First-principles data

Compound & Space group & Case & Theory & Remark & Result \\
\hline
LaPt$_2$Ge$_2$ & I4/mmm, no. 139 & fixed LaFe$_2$Ge$_2$ cell & PBEsol & - & density of states within about 0.2 eV of the Fermi level 0.727 states/eV per atom \\
ordered Pd2In0.5Ga0.5Al2 & C2/m, monoclinic & at 3 GPa & optB88-vdW & - & density of states within about 0.2 eV of the Fermi level 0.251 states/eV per atom \\
MgPd$_5$As & P4/mmm, no. 123 & - & PBEsol & - & density of states within about 0.2 eV of the Fermi level 0.380 states/eV per atom \\
PbSi$_4$C & Imm2, no. 44 & uniaxial strain ε = -3.6% along [010] & r²SCAN & - & density of states within about 0.2 eV of the Fermi level 0.246 states/eV per atom; energy relative to the unstrained cell 11.63 meV/atom; uniaxial stress, positive in tension -5.614 GPa \\
CaCu5-type SrPt$_5$ & - & (10$\bar{1}$0) in-plane biaxial strain of -2.4% & LAK & - & density of states within about 0.2 eV of the Fermi level 0.517 states/eV per atom \\
MgLu$_2$Al$_7$ & P$\bar{4}$m2, no. 115 & - & LDA & doubtful & density of states within about 0.2 eV of the Fermi level 0.354 states/eV per atom \\
L12 NiPt3 & Pm-3m & - & HSE06 & doubtful: the run may have ended in a false, metastable or unconverged electronic or spin state & density of states within about 0.2 eV of the Fermi level 0.744 states/eV per atom; spin polarisation near the Fermi level -43.38 %; largest spin moment on one atom 1.328 μB \\
Cr$_2$O & P$\bar{3}$m1, no. 164 & - & r2SCAN+SOC & not the ground state; doubtful & density of states within about 0.2 eV of the Fermi level 1.253 states/eV per atom \\
Ta$_5$Al & Cmmm, no. 65 & - & r2SCAN+D3(BJ)-ATM & - & density of states within about 0.2 eV of the Fermi level 0.918 states/eV per atom \\
InGe$_2$Sb & I$\bar{4}$2d, no. 122 & - & r²SCAN & - & density of states within about 0.2 eV of the Fermi level 0.020 states/eV per atom \\
YCu$_4$Zn$_2$ & I4/mmm, no. 139 & biaxially strained by +2.25% in the (001) plane, cell otherwise fixed & r2SCAN+SOC & - & density of states within about 0.2 eV of the Fermi level 0.456 states/eV per atom; energy relative to the unstrained cell 11.68 meV/atom; mean in-plane stress, positive in tension 5.440 GPa \\
tin selenide & Fmm2, no. 42 & at a pressure of 2 GPa & vdW-DF3-opt2 & - & density of states within about 0.2 eV of the Fermi level 0.170 states/eV per atom; mean Fermi velocity 5.038 10⁵ m/s \\
Ta$_3$NbW$_2$Ag$_2$ & Pmm2, no. 25 & - & HISS+SOC & - & density of states within about 0.2 eV of the Fermi level 0.575 states/eV per atom \\
transjordanite (dinickel phosphide) & - & - & LDA & - & density of states within about 0.2 eV of the Fermi level 0.579 states/eV per atom \\
Ba$_2$CuZn & R3m, no. 160 & - & PBEsol & - & density of states within about 0.2 eV of the Fermi level 0.830 states/eV per atom; mean Fermi velocity 3.946 10⁵ m/s \\
V$_5$Mo & P$\bar{3}$m1, no. 164 & biaxially strained by +2.4% in the (0001) plane, cell otherwise fixed & r2SCAN+D3(BJ)-ATM & - & density of states within about 0.2 eV of the Fermi level 1.431 states/eV per atom; energy relative to the unstrained cell 20.52 meV/atom; mean in-plane stress, positive in tension 9.455 GPa \\
BaSrCd$_4$In$_2$Ga$_2$ & Amm2, no. 38 & - & r2SCAN+rVV10+SOC & - & density of states within about 0.2 eV of the Fermi level 0.377 states/eV per atom \\
In$_2$Sn & P6$_3$/mmc, no. 194 & - & TM & - & density of states within about 0.2 eV of the Fermi level 0.481 states/eV per atom \\
WNi$_2$ & Cmcm, no. 63 & - & mBEEF & - & density of states within about 0.2 eV of the Fermi level 0.422 states/eV per atom \\
VGeP & I4mm, no. 107 & - & HSE06 & - & density of states within about 0.2 eV of the Fermi level 0.135 states/eV per atom; shear modulus (Hill average) 148.8 GPa; Young's modulus (Hill average) 339.9 GPa; elastic constant C11 363.7 GPa; elastic constant C12 78.57 GPa; elastic constant C13 77.46 GPa \\
tantalum monoxide & P4/nmm, no. 129 & - & optPBE-vdW & - & density of states within about 0.2 eV of the Fermi level 0.649 states/eV per atom; mean Fermi velocity 3.980 10⁵ m/s \\
MgGa2 & P6/mmm & - & r²SCAN & - & density of states within about 0.2 eV of the Fermi level 0.284 states/eV per atom; mean Fermi velocity 13.71 10⁵ m/s \\
AgInSn & R-3m & - & r2SCAN+SOC & - & density of states within about 0.2 eV of the Fermi level 0.393 states/eV per atom \\
InGa$_2$N$_2$As & Imm2, no. 44 & - & PBEsol & - & density of states within about 0.2 eV of the Fermi level 0.160 states/eV per atom; shear modulus (Hill average) 38.60 GPa; Young's modulus (Hill average) 104.1 GPa; Poisson's ratio (Hill average) 0.349; Vickers hardness (empirical estimate) 5.828 GPa; longitudinal speed of sound in a polycrystal 5.171 km/s \\